According to HSE06, a RhPt5(100) slab (#65) (3.9 Å thin film) has a calculated band gap of 0.00 eV.

At the HSE06 level, a Zn3SSe2(010) slab (#9) (11.8 Å thin film) shows an electron affinity of 3.49 eV.

According to r2SCAN, Zn substituting for Pt (site 1 of 5) in Pt7Ag5 (Pmm2) (1 in 21) has a substitution energy of -0.83 eV.

At the r2SCAN level, Ti substituting for Ta (site 2 of 3) in Ta6NbN7 (#6) (1 in every 12 substituted) shows a lattice constant a of 5.084 Å, a lattice constant b of 2.871 Å, a lattice constant c of 10.59 Å, a mean distance from the doped site to its 6 nearest neighbours of 2.218 Å and a change in volume per atom of -0.645 %.

According to HSE06, Ge substituting for O (site 2 of 3) in θ-Al2O3 (C2/m) (1 in 36) has a calculated widest gap near the Fermi level of 2.409 eV, a calculated gap between filled and empty levels of 1.688 eV, a net spin moment of the cell of 2 μB and a largest spin moment on one atom of 0.544 μB. In experiments on undoped Al2O3 (θ, C2/m), the band gap is 7.4 eV.

At the r2SCAN+SOC level, a WRh3(111) slab (#221) (11.0 Å thin film) shows a density of states within about 0.2 eV of the Fermi level of 0.713 states/eV per atom.

At the r2SCAN level, a defect wurtzite HC2N3(110) slab (3.9 Å thin film) shows a surface energy of 0.31 J/m².

According to WC, a scheelite-type LuPO4(001) slab (11.0 Å thin film) has an ionization energy of 7.17 eV.

At the PBEsol level, Ru substituting for Fe in Ti2FeIr (#225) (1 in every 8 substituted) shows a density of states within about 0.4 eV of the Fermi level of 0.690 states/eV per atom, a spin polarisation near the Fermi level of 40.21 %, a net spin moment of the cell of 5.929 μB and a largest spin moment on one atom of 1.327 μB.

At the PBEsol level, a neutral Pd-on-Mg antisite in MgPd4In3 (I4/mmm) (32-atom cell) shows a density of states within about 0.4 eV of the Fermi level of 0.366 states/eV per atom.

According to HSE06, the neutral O vacancy (site 1 of 3) in KGaCr2O8 (#12) (periodic cell with 36 atoms) (remark: doubtful) has a calculated widest gap near the Fermi level of 2.021 eV.

At the PBEsol level, Sc2RuIn (#123) shows a formation energy of -0.59 eV per atom.